Relaxed structures from a DFT study of CHOH adsorbed on Ir(111) precovered with 3.1 acac per nm²

They can include metastable forms and reference structures, such as a clean host or a free molecule. Learned potentials proposed many of the starting structures, and made any amorphous part.

A slab (C26H37Ir150O11), relaxed in rev-vdW-DF2 with the first 100 atoms held:
224
Lattice="13.643 0 0 -6.8215 11.8152 0 0 0 30" pbc="T T F"
Ir 1.364 0.788 6
Ir 4.093 0.788 6
Ir 6.821 0.788 6
Ir 9.55 0.788 6
Ir 12.279 0.788 6
Ir 0 3.151 6
Ir 2.729 3.151 6
Ir 5.457 3.151 6
Ir 8.186 3.151 6
Ir 10.914 3.151 6
Ir -1.364 5.514 6
Ir 1.364 5.514 6
Ir 4.093 5.514 6
Ir 6.822 5.514 6
Ir 9.55 5.514 6
Ir -2.729 7.877 6
Ir 0 7.877 6
Ir 2.729 7.877 6
Ir 5.457 7.877 6
Ir 8.186 7.877 6
Ir -4.093 10.24 6
Ir -1.364 10.24 6
Ir 1.364 10.24 6
Ir 4.093 10.24 6
Ir 6.822 10.24 6
Ir 0 0 8.228
Ir 2.729 0 8.228
Ir 5.457 0 8.228
Ir 8.186 0 8.228
Ir 10.914 0 8.228
Ir -1.364 2.363 8.228
Ir 1.364 2.363 8.228
Ir 4.093 2.363 8.228
Ir 6.822 2.363 8.228
Ir 9.55 2.363 8.228
Ir -2.729 4.726 8.228
Ir 0 4.726 8.228
Ir 2.729 4.726 8.228
Ir 5.457 4.726 8.228
Ir 8.186 4.726 8.228
Ir -4.093 7.089 8.228
Ir -1.364 7.089 8.228
Ir 1.364 7.089 8.228
Ir 4.093 7.089 8.228
Ir 6.821 7.089 8.228
Ir -5.457 9.452 8.228
Ir -2.729 9.452 8.228
Ir 0 9.452 8.228
Ir 2.729 9.452 8.228
Ir 5.457 9.452 8.228
Ir 0 1.575 10.456
Ir 2.729 1.575 10.456
Ir 5.457 1.575 10.456
Ir 8.186 1.575 10.456
Ir 10.914 1.575 10.456
Ir -1.364 3.938 10.456
Ir 1.364 3.938 10.456
Ir 4.093 3.938 10.456
Ir 6.822 3.938 10.456
Ir 9.55 3.938 10.456
Ir -2.729 6.301 10.456
Ir 0 6.301 10.456
Ir 2.729 6.301 10.456
Ir 5.457 6.301 10.456
Ir 8.186 6.301 10.456
Ir -4.093 8.665 10.456
Ir -1.364 8.665 10.456
Ir 1.364 8.665 10.456
Ir 4.093 8.665 10.456
Ir 6.821 8.665 10.456
Ir -5.457 11.027 10.456
Ir -2.729 11.027 10.456
Ir 0 11.027 10.456
Ir 2.729 11.027 10.456
Ir 5.457 11.027 10.456
Ir 1.364 0.788 12.684
Ir 4.093 0.788 12.684
Ir 6.821 0.788 12.684
Ir 9.55 0.788 12.684
Ir 12.279 0.788 12.684
Ir 0 3.151 12.684
Ir 2.729 3.151 12.684
Ir 5.457 3.151 12.684
Ir 8.186 3.151 12.684
Ir 10.914 3.151 12.684
Ir -1.364 5.514 12.684
Ir 1.364 5.514 12.684
Ir 4.093 5.514 12.684
Ir 6.822 5.514 12.684
Ir 9.55 5.514 12.684
Ir -2.729 7.877 12.684
Ir 0 7.877 12.684
Ir 2.729 7.877 12.684
Ir 5.457 7.877 12.684
Ir 8.186 7.877 12.684
Ir -4.093 10.24 12.684
Ir -1.364 10.24 12.684
Ir 1.364 10.24 12.684
Ir 4.093 10.24 12.684
Ir 6.822 10.24 12.684
Ir 8.196 0.017 14.902
Ir 10.914 0.017 14.899
Ir 13.635 0.006 14.916
Ir 1.343 2.362 14.923
Ir 4.095 2.38 14.895
Ir 6.835 2.373 14.912
Ir 9.552 2.362 14.929
Ir 12.274 2.369 14.896
Ir 0 4.741 14.914
Ir 2.709 4.718 14.949
Ir 5.442 4.729 14.938
Ir 8.177 4.715 14.904
Ir 10.897 4.722 14.894
Ir -4.095 7.106 14.895
Ir -1.354 7.099 14.9
Ir 1.368 7.085 14.945
Ir 4.081 7.073 14.905
Ir 6.799 7.075 14.888
Ir 0.007 9.443 14.913
Ir 5.442 9.443 14.882
Ir -5.453 9.463 14.904
Ir -2.733 9.458 14.925
Ir 2.72 9.453 14.902
Ir -4.093 11.809 14.897
Ir -1.367 11.806 14.892
Ir 5.453 1.544 17.044
Ir 2.76 1.582 17.043
Ir -2.756 6.295 17.036
Ir 8.186 6.333 17.047
Ir 6.817 8.643 17.043
Ir 5.501 11.032 17.034
Ir 0.027 1.517 17.099
Ir 8.224 1.54 17.125
Ir 1.333 3.911 17.127
Ir 4.102 3.899 17.119
Ir 6.831 3.928 17.15
Ir 9.557 3.947 17.096
Ir -1.377 3.967 17.079
Ir -0.004 6.307 17.117
Ir 5.482 6.337 17.126
Ir -4.099 8.632 17.128
Ir -1.366 8.669 17.136
Ir 1.36 8.651 17.109
Ir -5.436 11.009 17.134
Ir -2.684 11.037 17.111
Ir 0.026 11.056 17.053
Ir 10.97 1.609 17.212
Ir 2.753 6.282 17.172
Ir 4.071 8.682 17.152
Ir 2.771 11.031 17.18
C 3.689 9.99 18.683
O -0.478 1.371 19.072
C 11.943 2.028 19.144
C -1.404 3.556 19.111
O 3.925 3.918 19.238
O 9.357 4.213 19.246
H 5.571 9.802 19.25
O 4.947 10.566 19.205
O 7.937 1.579 19.279
C 6.982 3.797 19.29
O 0.998 3.877 19.264
C 2.964 6.143 19.291
O -0.357 6.351 19.287
O 5.322 6.675 19.307
C -1.211 8.597 19.307
O -4.367 8.687 19.309
O 1.186 8.709 19.287
C -5.327 10.892 19.296
O -2.933 11.242 19.292
H 3.038 9.721 19.522
C -4.104 11.681 19.54
H -2.222 4.088 19.611
C 8.197 4.575 19.615
C 0.072 9.26 19.569
C 4.155 6.936 19.735
C -1.21 7.19 19.706
H -2.052 9.156 19.726
H -6.204 11.405 19.708
C 7.156 2.418 19.79
C -0.13 3.82 19.814
H 6.109 4.264 19.757
H 2.061 6.537 19.781
C -5.205 9.512 19.768
C 3.313 4.81 19.869
H 3.364 1.839 20.089
H 10.784 0.527 20.205
H 1.586 1.57 20.203
H 8.717 6.553 20.231
H 0.956 11.118 20.193
C 11.097 1.57 20.323
H -0.845 11.065 20.295
C 2.577 1.121 20.352
H 10.207 2.204 20.412
C 0.083 10.493 20.422
C 8.108 5.711 20.588
H 6.951 8.254 20.646
H -2.507 5.754 20.663
H 7.072 6.034 20.73
H 5.448 1.612 20.756
C -2.132 6.774 20.818
H -2.973 7.471 20.9
C 4.022 7.815 20.95
H 4.739 8.645 20.938
C 6.429 2.026 21.047
H 3 8.205 21.042
C 7.617 9.075 20.954
H 11.693 1.644 21.254
C -0.155 3.915 21.319
H 2.683 0.841 21.421
C 3.183 4.59 21.354
H 7.025 9.9 21.372
H 0.143 10.165 21.48
H 6.983 1.247 21.584
H 2.866 3.562 21.562
H 0.314 4.856 21.64
H 8.523 5.371 21.557
H 6.25 2.893 21.698
H 0.426 3.081 21.745
H -1.178 3.87 21.707
H 8.285 8.672 21.734
H 4.178 4.729 21.815
H 2.488 5.301 21.817
H -1.565 6.795 21.767
H 4.24 7.207 21.847

A slab (C26H37Ir150O11), relaxed in rev-vdW-DF2 with the first 100 atoms held:
224
Lattice="13.643 0 0 -6.8215 11.8152 0 0 0 30" pbc="T T F"
Ir 1.364 0.788 6
Ir 4.093 0.788 6
Ir 6.821 0.788 6
Ir 9.55 0.788 6
Ir 12.279 0.788 6
Ir 0 3.151 6
Ir 2.729 3.151 6
Ir 5.457 3.151 6
Ir 8.186 3.151 6
Ir 10.914 3.151 6
Ir -1.364 5.514 6
Ir 1.364 5.514 6
Ir 4.093 5.514 6
Ir 6.822 5.514 6
Ir 9.55 5.514 6
Ir -2.729 7.877 6
Ir 0 7.877 6
Ir 2.729 7.877 6
Ir 5.457 7.877 6
Ir 8.186 7.877 6
Ir -4.093 10.24 6
Ir -1.364 10.24 6
Ir 1.364 10.24 6
Ir 4.093 10.24 6
Ir 6.822 10.24 6
Ir 0 0 8.228
Ir 2.729 0 8.228
Ir 5.457 0 8.228
Ir 8.186 0 8.228
Ir 10.914 0 8.228
Ir -1.364 2.363 8.228
Ir 1.364 2.363 8.228
Ir 4.093 2.363 8.228
Ir 6.822 2.363 8.228
Ir 9.55 2.363 8.228
Ir -2.729 4.726 8.228
Ir 0 4.726 8.228
Ir 2.729 4.726 8.228
Ir 5.457 4.726 8.228
Ir 8.186 4.726 8.228
Ir -4.093 7.089 8.228
Ir -1.364 7.089 8.228
Ir 1.364 7.089 8.228
Ir 4.093 7.089 8.228
Ir 6.821 7.089 8.228
Ir -5.457 9.452 8.228
Ir -2.729 9.452 8.228
Ir 0 9.452 8.228
Ir 2.729 9.452 8.228
Ir 5.457 9.452 8.228
Ir 0 1.575 10.456
Ir 2.729 1.575 10.456
Ir 5.457 1.575 10.456
Ir 8.186 1.575 10.456
Ir 10.914 1.575 10.456
Ir -1.364 3.938 10.456
Ir 1.364 3.938 10.456
Ir 4.093 3.938 10.456
Ir 6.822 3.938 10.456
Ir 9.55 3.938 10.456
Ir -2.729 6.301 10.456
Ir 0 6.301 10.456
Ir 2.729 6.301 10.456
Ir 5.457 6.301 10.456
Ir 8.186 6.301 10.456
Ir -4.093 8.665 10.456
Ir -1.364 8.665 10.456
Ir 1.364 8.665 10.456
Ir 4.093 8.665 10.456
Ir 6.821 8.665 10.456
Ir -5.457 11.027 10.456
Ir -2.729 11.027 10.456
Ir 0 11.027 10.456
Ir 2.729 11.027 10.456
Ir 5.457 11.027 10.456
Ir 1.364 0.788 12.684
Ir 4.093 0.788 12.684
Ir 6.821 0.788 12.684
Ir 9.55 0.788 12.684
Ir 12.279 0.788 12.684
Ir 0 3.151 12.684
Ir 2.729 3.151 12.684
Ir 5.457 3.151 12.684
Ir 8.186 3.151 12.684
Ir 10.914 3.151 12.684
Ir -1.364 5.514 12.684
Ir 1.364 5.514 12.684
Ir 4.093 5.514 12.684
Ir 6.822 5.514 12.684
Ir 9.55 5.514 12.684
Ir -2.729 7.877 12.684
Ir 0 7.877 12.684
Ir 2.729 7.877 12.684
Ir 5.457 7.877 12.684
Ir 8.186 7.877 12.684
Ir -4.093 10.24 12.684
Ir -1.364 10.24 12.684
Ir 1.364 10.24 12.684
Ir 4.093 10.24 12.684
Ir 6.822 10.24 12.684
Ir 0.007 0.003 14.91
Ir 2.724 0.01 14.899
Ir 8.195 0.013 14.882
Ir 10.915 0.006 14.9
Ir 1.371 2.402 14.923
Ir 4.093 2.39 14.899
Ir 6.827 2.386 14.888
Ir 9.545 2.37 14.891
Ir 12.263 2.361 14.929
Ir -2.738 4.742 14.928
Ir -0.033 4.715 14.941
Ir 5.449 4.723 14.907
Ir 8.16 4.727 14.94
Ir -1.384 7.097 14.925
Ir 1.354 7.08 14.903
Ir 4.076 7.071 14.901
Ir 6.82 7.102 14.927
Ir 9.531 7.086 14.943
Ir -2.737 9.445 14.9
Ir -0.005 9.439 14.899
Ir 2.712 9.436 14.881
Ir -5.457 9.461 14.935
Ir 5.465 9.457 14.901
Ir -1.364 11.809 14.877
Ir 2.743 4.725 14.967
Ir 5.532 1.515 17.027
Ir 4.082 8.677 17.027
Ir 2.714 10.971 17.048
Ir 10.921 1.497 17.087
Ir 0.023 1.589 17.067
Ir 2.761 1.611 17.129
Ir -1.404 3.902 17.14
Ir 6.795 3.869 17.119
Ir 9.535 3.928 17.092
Ir 1.34 3.97 17.141
Ir -2.733 6.316 17.114
Ir -0.019 6.307 17.086
Ir 2.783 6.319 17.109
Ir 5.449 6.296 17.089
Ir 8.162 6.296 17.115
Ir -1.33 8.71 17.095
Ir 6.823 8.69 17.114
Ir 0.032 11.027 17.058
Ir 5.46 11.024 17.127
Ir -5.407 11.061 17.103
Ir -2.703 11.058 17.053
Ir 8.218 1.565 17.186
Ir 1.379 8.62 17.222
Ir -4.072 8.679 17.153
Ir 4.129 3.892 17.511
C 3.344 2.365 18.9
H 4.704 1.021 19.142
O 10.373 1.271 19.051
C 9.154 1.94 19.12
C 9.481 3.464 19.126
C 5.51 6.045 19.146
C 0.298 6.559 19.131
O 2.658 6.862 19.095
C 1.473 7.582 19.147
O 6.452 3.831 19.157
O -2.889 6.402 19.233
O 7.902 6.353 19.235
O -1.465 9.08 19.199
O -1.748 3.814 19.269
O 1.144 4.286 19.26
C 5.278 4.513 19.338
C -3.824 8.64 19.261
O 6.523 8.841 19.276
C 5.73 11.119 19.272
O -5.511 11.259 19.256
H 2.626 2.884 19.544
H 8.677 4.017 19.639
H 4.671 6.576 19.614
H -0.577 6.999 19.63
C -2.621 9.475 19.581
C -6.629 11.795 19.55
O 4.139 1.606 19.721
C 5.713 9.721 19.701
H 4.89 11.684 19.688
C 10.781 3.663 19.825
C 0.694 5.308 19.825
C 6.782 6.39 19.807
H -4.709 9.058 19.763
C -3.449 7.327 19.861
H 8.108 0.327 20.088
H 2.194 9.385 20.087
C 8.277 1.404 20.239
H -0.662 1.821 20.275
H 7.313 1.93 20.253
C 1.453 8.6 20.275
H 0.463 9.067 20.346
H 1.127 1.7 20.436
C 0.18 1.151 20.494
H -3.552 11.178 20.504
H 4.307 8.373 20.631
C 4.626 4.258 20.698
H 3.64 4.744 20.729
C -2.687 10.519 20.652
H -1.758 11.102 20.678
C 4.785 9.343 20.822
H 4.534 3.194 20.921
H 4.02 10.112 20.976
H 8.777 1.542 21.218
H 1.696 8.107 21.238
C 10.798 3.566 21.327
C 0.632 5.267 21.326
C 6.817 6.642 21.292
C -3.479 7.179 21.36
H 0.052 0.765 21.525
H 5.251 4.705 21.485
H 7.42 7.535 21.498
H 10.909 2.498 21.584
H 9.832 6.173 21.642
H -2.809 10.016 21.631
H 0.694 4.235 21.695
H -0.279 5.76 21.693
H 1.491 5.839 21.718
H 5.814 6.776 21.709
H -2.447 7.31 21.732
H 5.38 9.263 21.75
H 9.851 3.908 21.765
H -1.995 4.113 21.753
H 7.295 5.781 21.788
H -4.113 7.933 21.84

A slab (C26H37Ir150O11), relaxed in rev-vdW-DF2 with the first 100 atoms held:
224
Lattice="13.643 0 0 -6.8215 11.8152 0 0 0 30" pbc="T T F"
Ir 1.364 0.788 6
Ir 4.093 0.788 6
Ir 6.821 0.788 6
Ir 9.55 0.788 6
Ir 12.279 0.788 6
Ir 0 3.151 6
Ir 2.729 3.151 6
Ir 5.457 3.151 6
Ir 8.186 3.151 6
Ir 10.914 3.151 6
Ir -1.364 5.514 6
Ir 1.364 5.514 6
Ir 4.093 5.514 6
Ir 6.822 5.514 6
Ir 9.55 5.514 6
Ir -2.729 7.877 6
Ir 0 7.877 6
Ir 2.729 7.877 6
Ir 5.457 7.877 6
Ir 8.186 7.877 6
Ir -4.093 10.24 6
Ir -1.364 10.24 6
Ir 1.364 10.24 6
Ir 4.093 10.24 6
Ir 6.822 10.24 6
Ir 0 0 8.228
Ir 2.729 0 8.228
Ir 5.457 0 8.228
Ir 8.186 0 8.228
Ir 10.914 0 8.228
Ir -1.364 2.363 8.228
Ir 1.364 2.363 8.228
Ir 4.093 2.363 8.228
Ir 6.822 2.363 8.228
Ir 9.55 2.363 8.228
Ir -2.729 4.726 8.228
Ir 0 4.726 8.228
Ir 2.729 4.726 8.228
Ir 5.457 4.726 8.228
Ir 8.186 4.726 8.228
Ir -4.093 7.089 8.228
Ir -1.364 7.089 8.228
Ir 1.364 7.089 8.228
Ir 4.093 7.089 8.228
Ir 6.821 7.089 8.228
Ir -5.457 9.452 8.228
Ir -2.729 9.452 8.228
Ir 0 9.452 8.228
Ir 2.729 9.452 8.228
Ir 5.457 9.452 8.228
Ir 0 1.575 10.456
Ir 2.729 1.575 10.456
Ir 5.457 1.575 10.456
Ir 8.186 1.575 10.456
Ir 10.914 1.575 10.456
Ir -1.364 3.938 10.456
Ir 1.364 3.938 10.456
Ir 4.093 3.938 10.456
Ir 6.822 3.938 10.456
Ir 9.55 3.938 10.456
Ir -2.729 6.301 10.456
Ir 0 6.301 10.456
Ir 2.729 6.301 10.456
Ir 5.457 6.301 10.456
Ir 8.186 6.301 10.456
Ir -4.093 8.665 10.456
Ir -1.364 8.665 10.456
Ir 1.364 8.665 10.456
Ir 4.093 8.665 10.456
Ir 6.821 8.665 10.456
Ir -5.457 11.027 10.456
Ir -2.729 11.027 10.456
Ir 0 11.027 10.456
Ir 2.729 11.027 10.456
Ir 5.457 11.027 10.456
Ir 1.364 0.788 12.684
Ir 4.093 0.788 12.684
Ir 6.821 0.788 12.684
Ir 9.55 0.788 12.684
Ir 12.279 0.788 12.684
Ir 0 3.151 12.684
Ir 2.729 3.151 12.684
Ir 5.457 3.151 12.684
Ir 8.186 3.151 12.684
Ir 10.914 3.151 12.684
Ir -1.364 5.514 12.684
Ir 1.364 5.514 12.684
Ir 4.093 5.514 12.684
Ir 6.822 5.514 12.684
Ir 9.55 5.514 12.684
Ir -2.729 7.877 12.684
Ir 0 7.877 12.684
Ir 2.729 7.877 12.684
Ir 5.457 7.877 12.684
Ir 8.186 7.877 12.684
Ir -4.093 10.24 12.684
Ir -1.364 10.24 12.684
Ir 1.364 10.24 12.684
Ir 4.093 10.24 12.684
Ir 6.822 10.24 12.684
Ir 2.737 0.019 14.931
Ir 5.467 0.003 14.905
Ir -1.369 2.385 14.871
Ir 1.364 2.371 14.887
Ir 4.11 2.367 14.944
Ir 6.82 2.367 14.908
Ir 9.538 2.372 14.877
Ir -2.724 4.747 14.894
Ir 2.722 4.724 14.909
Ir 5.461 4.703 14.9
Ir 8.186 4.721 14.913
Ir -0.018 4.754 14.913
Ir -4.081 7.101 14.926
Ir 1.36 7.073 14.93
Ir 4.075 7.083 14.923
Ir 6.832 7.087 14.885
Ir 2.731 9.449 14.902
Ir 5.449 9.447 14.934
Ir 8.184 9.449 14.931
Ir -0.001 9.452 14.908
Ir 1.376 11.809 14.901
Ir 4.09 11.803 14.896
Ir 6.821 11.81 14.91
Ir -1.375 7.117 14.953
Ir -2.734 9.464 14.958
Ir -0.051 1.596 17.028
Ir 8.201 1.569 17.045
Ir 10.913 1.57 17.017
Ir 5.483 6.29 17.031
Ir 2.687 1.618 17.104
Ir 1.312 3.933 17.084
Ir 4.166 3.934 17.077
Ir 9.548 3.896 17.052
Ir 0.009 6.323 17.135
Ir 8.192 6.286 17.051
Ir 1.383 8.636 17.052
Ir 4.089 8.618 17.126
Ir 6.814 8.638 17.102
Ir -1.351 8.704 17.147
Ir 0.056 11.016 17.106
Ir 5.464 11.036 17.101
Ir -5.478 11.054 17.103
Ir -2.766 11.064 17.082
Ir 5.484 1.514 17.202
Ir -1.404 3.916 17.189
Ir 2.749 6.227 17.247
Ir -2.734 6.312 17.158
Ir -4.132 8.662 17.201
Ir 2.75 11.031 17.185
Ir 6.864 3.928 17.351
O 10.065 3.662 19.039
O -2.645 11.537 19.049
C 5.332 0.492 19.131
C 1.668 4.139 19.124
C -2.288 4.208 19.116
O 4.033 4.322 19.051
C -0.294 11.311 19.132
O 2.453 1.853 19.215
C 6.886 4.146 19.249
C 2.893 5.093 19.155
C -2.447 5.766 19.196
O 6.849 8.345 19.211
O 3.883 8.684 19.245
O -5.361 11.051 19.184
O 5.45 11.307 19.217
O -0.162 6.465 19.275
C -4.427 8.821 19.328
O -1.189 9.065 19.336
C 3.059 10.956 19.3
H 0.848 4.641 19.64
H 8.791 3.924 19.712
H 5.921 4.375 19.736
C 7.964 8.105 19.75
H 0.542 11.796 19.653
C 1.976 2.857 19.79
H -3.352 5.976 19.79
C -1.276 6.339 19.848
C 3.158 9.551 19.795
C -4.733 10.199 19.843
C 4.357 11.496 19.803
H -3.57 8.411 19.883
C -0.729 10.101 19.867
H 2.258 11.466 19.85
H -1.367 2.479 19.99
H 4.659 2.324 20.091
O 7.848 4.079 20.132
C 5.313 1.468 20.297
C -1.571 3.522 20.264
H 3.824 6.653 20.306
C 2.97 5.97 20.386
H 6.327 1.847 20.488
H -0.618 4.002 20.509
H 2.045 6.546 20.496
H 1.537 8.636 20.812
H 8.773 6.505 20.947
C 7.96 7.244 20.979
H 7.001 6.72 21.073
C 2.466 9.17 21.075
C 11.196 0.339 21.153
H 4.951 0.964 21.214
H 10.508 1.201 21.152
H 11.434 3.539 21.17
C 1.781 2.711 21.279
H 3.107 5.33 21.28
C -1.349 6.667 21.312
C -4.495 10.537 21.291
H -4.068 11.547 21.346
H 12.208 0.673 21.408
C -0.749 10.183 21.375
H 1.189 1.806 21.486
H -2.084 7.471 21.47
H 2.771 2.573 21.746
H 1.295 3.585 21.726
H -0.369 6.979 21.696
H 3.088 8.477 21.656
H 2.202 10.046 21.679
H -1.737 10.572 21.668
H 0.001 10.891 21.748
H -0.613 9.203 21.845
H -3.835 9.813 21.784
H -5.465 10.545 21.819
H -1.706 5.791 21.875
H 8.124 7.87 21.873
H 4.016 11.452 21.924

A slab (C26H37Ir150O11), relaxed in rev-vdW-DF2 with the first 100 atoms held:
224
Lattice="13.643 0 0 -6.8215 11.8152 0 0 0 30" pbc="T T F"
Ir 1.364 0.788 6
Ir 4.093 0.788 6
Ir 6.821 0.788 6
Ir 9.55 0.788 6
Ir 12.279 0.788 6
Ir 0 3.151 6
Ir 2.729 3.151 6
Ir 5.457 3.151 6
Ir 8.186 3.151 6
Ir 10.914 3.151 6
Ir -1.364 5.514 6
Ir 1.364 5.514 6
Ir 4.093 5.514 6
Ir 6.822 5.514 6
Ir 9.55 5.514 6
Ir -2.729 7.877 6
Ir 0 7.877 6
Ir 2.729 7.877 6
Ir 5.457 7.877 6
Ir 8.186 7.877 6
Ir -4.093 10.24 6
Ir -1.364 10.24 6
Ir 1.364 10.24 6
Ir 4.093 10.24 6
Ir 6.822 10.24 6
Ir 0 0 8.228
Ir 2.729 0 8.228
Ir 5.457 0 8.228
Ir 8.186 0 8.228
Ir 10.914 0 8.228
Ir -1.364 2.363 8.228
Ir 1.364 2.363 8.228
Ir 4.093 2.363 8.228
Ir 6.822 2.363 8.228
Ir 9.55 2.363 8.228
Ir -2.729 4.726 8.228
Ir 0 4.726 8.228
Ir 2.729 4.726 8.228
Ir 5.457 4.726 8.228
Ir 8.186 4.726 8.228
Ir -4.093 7.089 8.228
Ir -1.364 7.089 8.228
Ir 1.364 7.089 8.228
Ir 4.093 7.089 8.228
Ir 6.821 7.089 8.228
Ir -5.457 9.452 8.228
Ir -2.729 9.452 8.228
Ir 0 9.452 8.228
Ir 2.729 9.452 8.228
Ir 5.457 9.452 8.228
Ir 0 1.575 10.456
Ir 2.729 1.575 10.456
Ir 5.457 1.575 10.456
Ir 8.186 1.575 10.456
Ir 10.914 1.575 10.456
Ir -1.364 3.938 10.456
Ir 1.364 3.938 10.456
Ir 4.093 3.938 10.456
Ir 6.822 3.938 10.456
Ir 9.55 3.938 10.456
Ir -2.729 6.301 10.456
Ir 0 6.301 10.456
Ir 2.729 6.301 10.456
Ir 5.457 6.301 10.456
Ir 8.186 6.301 10.456
Ir -4.093 8.665 10.456
Ir -1.364 8.665 10.456
Ir 1.364 8.665 10.456
Ir 4.093 8.665 10.456
Ir 6.821 8.665 10.456
Ir -5.457 11.027 10.456
Ir -2.729 11.027 10.456
Ir 0 11.027 10.456
Ir 2.729 11.027 10.456
Ir 5.457 11.027 10.456
Ir 1.364 0.788 12.684
Ir 4.093 0.788 12.684
Ir 6.821 0.788 12.684
Ir 9.55 0.788 12.684
Ir 12.279 0.788 12.684
Ir 0 3.151 12.684
Ir 2.729 3.151 12.684
Ir 5.457 3.151 12.684
Ir 8.186 3.151 12.684
Ir 10.914 3.151 12.684
Ir -1.364 5.514 12.684
Ir 1.364 5.514 12.684
Ir 4.093 5.514 12.684
Ir 6.822 5.514 12.684
Ir 9.55 5.514 12.684
Ir -2.729 7.877 12.684
Ir 0 7.877 12.684
Ir 2.729 7.877 12.684
Ir 5.457 7.877 12.684
Ir 8.186 7.877 12.684
Ir -4.093 10.24 12.684
Ir -1.364 10.24 12.684
Ir 1.364 10.24 12.684
Ir 4.093 10.24 12.684
Ir 6.822 10.24 12.684
Ir 0.002 0.004 14.879
Ir 2.728 0.004 14.89
Ir 5.449 0.009 14.939
Ir 8.19 -0.001 14.904
Ir 10.908 0.011 14.887
Ir -1.341 2.385 14.909
Ir 1.349 2.373 14.913
Ir 4.084 2.361 14.897
Ir 6.81 2.36 14.88
Ir 9.566 2.405 14.921
Ir -2.721 4.741 14.949
Ir 0.006 4.726 14.904
Ir 5.433 4.731 14.921
Ir 8.188 4.735 14.898
Ir -1.386 7.093 14.893
Ir 1.37 7.108 14.923
Ir 6.797 7.096 14.927
Ir 9.544 7.095 14.901
Ir 5.446 9.438 14.899
Ir 8.174 9.429 14.89
Ir -2.747 9.475 14.924
Ir 0.005 9.467 14.905
Ir 2.728 9.453 14.935
Ir 2.717 4.712 14.958
Ir 4.072 7.069 14.951
Ir 6.84 3.922 17.034
Ir -1.368 8.683 17.032
Ir -5.446 10.974 17.025
Ir 5.441 11.035 17.025
Ir 2.724 1.55 17.081
Ir 5.535 1.587 17.078
Ir 8.223 1.612 17.056
Ir 10.93 1.597 17.059
Ir 1.358 3.868 17.126
Ir -2.686 6.332 17.092
Ir -0.003 6.341 17.062
Ir 2.708 6.272 17.132
Ir 5.455 6.269 17.127
Ir 8.166 6.296 17.082
Ir 1.371 8.692 17.124
Ir 6.83 8.688 17.111
Ir 0.018 11.034 17.129
Ir 2.777 11.056 17.099
Ir 4.121 3.862 17.221
Ir 9.561 3.945 17.156
Ir -1.316 3.964 17.217
Ir -4.105 8.626 17.239
Ir 4.109 8.652 17.166
Ir -2.752 11.011 17.154
Ir -0.003 1.493 17.255
C 0.01 1.213 19.138
C 3.087 1.801 19.126
O 5.462 2.041 19.061
C 4.291 2.778 19.145
O 0.866 3.833 19.123
C -0.031 6.003 19.1
C 8.456 6.528 19.133
O -2.821 6.822 19.081
H -5.866 11.38 19.142
C -0.364 4.49 19.151
O 5.348 6.364 19.247
C -4.002 7.532 19.157
O 2.663 11.277 19.246
O 9.324 4.254 19.274
O 2.378 6.282 19.259
C 4.282 8.536 19.279
O 1.062 8.831 19.285
O 6.601 9.179 19.307
C 0.263 11.111 19.289
O -2.891 11.347 19.277
C 8.361 0.005 19.52
H 2.239 2.293 19.623
H -0.831 6.585 19.578
H 7.588 6.992 19.622
C 5.428 9.392 19.727
C 0.272 9.715 19.734
H -0.573 11.677 19.712
O 0.583 0.236 19.821
C 3.448 0.552 19.831
H -0.459 1.906 19.846
C 8.767 5.245 19.807
C 1.252 6.221 19.808
H 3.359 8.89 19.761
C 4.706 7.233 19.875
H 7.442 1.827 20.226
H 9.247 1.842 20.199
H -1.803 3.157 20.154
H -3.254 9.273 20.186
C 4.325 3.711 20.335
C -1.267 4.102 20.32
H 5.207 4.356 20.263
C -4.016 8.5 20.326
C 8.353 1.233 20.388
H 3.42 4.332 20.356
H -4.999 8.984 20.411
H 4.647 11.241 20.419
H -2.03 4.881 20.45
H -1.056 8.34 20.731
C 5.193 10.376 20.835
C -0.604 9.328 20.893
H -1.39 10.072 21.062
H -0.668 4.016 21.246
C 8.373 5.092 21.25
C 3.334 0.495 21.331
H 4.386 3.126 21.274
H 7.272 5.024 21.295
C 1.232 6.295 21.314
H -3.799 7.951 21.265
H 6.136 10.712 21.276
H 8.365 0.898 21.446
C 4.622 7.053 21.369
H 4.436 6.004 21.625
H 1.686 7.241 21.641
H 4.534 9.937 21.599
H 2.538 1.156 21.695
H 8.807 4.183 21.684
H 1.832 5.468 21.725
H 0.211 6.232 21.706
H -3.665 11.28 21.669
H 4.292 0.841 21.758
H 8.667 5.98 21.83
H 5.598 7.338 21.803
H 3.853 7.693 21.816
H 0.026 9.274 21.799
